Simulation summary

Sc2In2S (R-3m, #166), (11-20) surface plane, 3.5 Å thick by r²SCAN -> surface energy 0.89 J/m²
Ag2PdSn (P-6m2), (11-20) surface, 7.5 Å film by r²SCAN -> surface energy 0.63 J/m²
Mg8LaSb6 (R-3, #148), (10-11) surface plane, 13.3 Å thick by PET-OMat-S (machine-learned potential) -> surface energy 0.52 J/m²
Cu2HfS3 (P2_1/m, #11), (100) surface plane, 6.0 Å thick by HSE12s+SOC (remark: doubtful: it includes the strain energy of another functional's geometry) -> surface energy 0.26 J/m²
Ge6TeSe5 (Cm, #8), (010) surface plane, 17.8 Å thick by LAK (remark: doubtful: it includes the strain energy of another functional's geometry) -> surface energy 0.25 J/m²
La3Ag3In (P-1, #2), (001) surface plane, 14.6 Å thick by GGA-PBEsol -> surface energy 0.86 J/m²
KVCl6 (F-43m, #216), (110) surface plane, 6.8 Å thick by r2SCAN+D3(BJ)-ATM -> surface energy 0.11 J/m²
Hf2PdNi3Al2 (P3m1, #156), (11-20) surface plane, 10.2 Å thick by LDA (remark: doubtful: it includes the strain energy of another functional's geometry) -> surface energy 2.28 J/m²
Li2TiO3 (C2/c), (010) surface, 4.3 Å film by PET-OMat-S+D3(BJ) (machine-learned potential) -> surface energy 2.66 J/m²
OsBiSe (P21/c), (100) surface, 12.0 Å film by r²SCAN -> surface energy 1.08 J/m²
Ti3Sn2N5 (C2/m, #12), (100) surface plane, 15.0 Å thick by r²SCAN (remark: doubtful: it includes the strain energy of another functional's geometry) -> surface energy -1.26 J/m²
Rb2PdF3Br (Amm2, #38), (110) surface plane, 5.4 Å thick by vdW-DF-C09 (remark: doubtful: it includes the strain energy of another functional's geometry) -> surface energy 0.41 J/m²